Simulation summary

disordered RuO2 layer on Ru(0001), with 3.8 OH per nm² (a model of ruthenium's native oxide), carrying the product of WF6 → WF5* + F* (with further changes of bonds), reaction WF5* + H2 → WHF4* + HF, 1.57 nm² cell by r²SCAN+rVV10 (remark: one patch of a glass that a learned potential made; the precursor's own reaction is doubtful) → dTS(H–F) of the bond formed in the reaction 1.48 Å, dTS(W–H) of the bond formed in the reaction 1.98 Å, H-H separation in the transition state, bond broken in the reaction 0.83 Å, dTS(Ru–F) of the bond cleaved in the reaction 2.99 Å, dTS(W–F) of the bond cleaved in the reaction 3.20 Å, lower bound on ν_imag of the transition state 196 1/cm
Cu2O(100) with 5.6 μ-OH/nm² (a copper native-oxide model) bearing the O-MoF5* product of O-H* + MoF6 → O-MoF5* + HF, reaction MoF5* + H2 → MoHF4* + HF, 1.43 nm² cell by r²SCAN+rVV10 (remark: the precursor's own reaction is doubtful; the saddle covers only part of the step) → dTS(H–F) of the bond formed in the reaction 2.01 Å, dTS(Mo–H) of the bond formed in the reaction 2.56 Å, H-H separation in the transition state, bond broken in the reaction 0.76 Å, dTS(Mo–F) of the bond cleaved in the reaction 3.59 Å, lower bound on ν_imag of the transition state 139 1/cm, zero-point energy of the transition state less that of the separated reactants 0.10 eV